r²SCAN+rVV10 on rescaled r²SCAN geometries predicts that an interstitial B atom (Bᵢ) in tantalum metal (Im-3m) (most stable site, B next to 6 Ta, B taken from α-rhombohedral B) (remark: the same calculation in r2SCAN missed its lab check on heats of solution) has a solution energy E_sol excluding zero-point energy of -0.06 eV.
r²SCAN+rVV10 on r²SCAN geometries gives lanthanum interstitial in amorphous ZrSiO₄ (charge +3, Fermi level at mid-gap, mean over cells' lowest sites) (remark: not checked against measurements; a learned potential made the glass) an E_sol (ref. bulk La) of -6.14 eV and an E_sol vs. isolated La atom of -10.35 eV.
optB86b-vdW on r²SCAN geometries predicts that interstitial Ta in ZrSi2 (Cmcm) (remark: not checked against measurements) has a dissolution energy of Ta, referenced to bulk Ta of 2.79 eV.
RPBE on r²SCAN geometries gives Co on Si's site in Ni2Si (Pnma) (rich limits set by the pure elements or spontaneous vacancies, ignoring other compounds) (remark: not checked against measurements) a solution energy of Co under Ni-rich conditions, relative to bulk Co of 0.29 eV and a solution energy of Co under Si-rich conditions, relative to bulk Co of 1.83 eV.
r2SCAN meta-GGA predicts that Sb on Ti's site in TiSi2 (Fddd) (remark: not checked against measurements) has a heat of solution of antimony (references: bulk Sb and bulk Ti) of 5.62 eV.
r²SCAN+rVV10 on r²SCAN geometries predicts that one Mn interstitial in organosilicate glass (SiCOH) with one CH3 per Si (charge +2, Fermi level at mid-gap, mean over cells' lowest sites) (remark: not checked against measurements; the glass is a bond-switching model) has an E_sol (ref. bulk Mn) of 2.78 eV and an E_sol vs. isolated Mn atom of -0.68 eV.
RPBE on r²SCAN geometries predicts that Sn on Ti's site in TiC (Fm-3m) (remark: not checked against measurements) has a heat of solution of tin (references: bulk Sn and bulk Ti) of 6.38 eV.
optB86b-vdW on r²SCAN geometries predicts that a substitutional In impurity at the N site (In_N) in zirconium mononitride (Fm-3m) (rich limits set by the pure elements or spontaneous vacancies, ignoring other compounds) (remark: not checked against measurements) has a solution energy of In under Zr-rich conditions, relative to bulk In of 6.78 eV and a solution energy of In under N-rich conditions, relative to bulk In of 9.60 eV.